wurtzite AlN(0001) thin-film capacitor with its top and bottom Pt(111) electrodes shorted together, 8 cation planes thick, fcc Pt strained to fit the film, abrupt single-domain model, with 1/3 N removed and 1/3 O added for each outermost cation at its top interface, polarized toward the top interface by PBEsol on r²SCAN+rVV10 geometries (remark: not checked against measurements; an electrode reconstructed; an electrode reconstructed in the reference capacitor; includes any change in the interface's reconstruction) -> energy change from the stoichiometric interface (relative to N2 and O2 at 0 K, uncorrected) -3.15 eV per N replaced